Calculated properties

slab model of the orthorhombic Pca21 Hf0.5Zr0.5O2 (100) surface (free-standing, 6 cation layers), P along c, Hf/Zr alternating planes, 1×2, bare, 1×Mg_Hf and 1×V_O per 51 Å² cell, dopants in the top cation layer at the undoped film's lower-vacuum-level face by LDA on r2SCAN+rVV10 geometries (remark: not checked against measurements) -> Mg dopant solution energy vs. rock-salt MgO taken in and monoclinic HfO2 expelled -0.007 eV per Mg, change with doping in E_vac(high) − E_vac(low), with high and low denoting the faces as ranked before doping 0.09 eV
a free-standing (10-10) film of 6 cation layers cut from wurtzite (P63mc) ZnO, 2×1 cell, bare, doped with 1 Mg for Zn per 34 Å² cell, dopants in the second cation layer by LDA on r2SCAN+rVV10 geometries (remark: not checked against measurements) -> solution energy (taking up rock-salt MgO and giving off wurtzite ZnO) 0.265 eV per Mg, vacuum-level offset of the doped film minus that of the undoped film (dopant-side face relative to the opposite face) 0.02 eV
slab model of the orthorhombic Pca21 HfO2 (100) surface (free-standing, 6 cation layers), polar axis: c, supercell: 1×2 (51 Å²), surfaces: bare, defects per supercell: 1 Mg_Hf + 1 V_O, dopant position: second cation layer by LDA on r2SCAN+rVV10 geometries (remark: not checked against measurements) -> Mg dopant solution energy vs. rock-salt MgO taken in and monoclinic HfO2 expelled 0.799 eV per Mg, vacuum-level offset of the doped film minus that of the undoped film (dopant-side face relative to the opposite face) 0.17 eV